## tetragonal Cs2AgGeBr5Cl in No. 107
HSE03 results
atomic volume: 32.2 A^3/atom